RPBE gives Ta diffusion along the coincidence interface of Ir(111) with Ti-terminated TiN(111) (matched at 16:13 surface cells, rotated by 13.9°, TiN strained by 0.8% and 0.8%) (remark: the same calculation in r2SCAN missed its lab check; an idealized interface) an energy of the substitutional Ta above the most stable state of Ta there of 0.00 eV.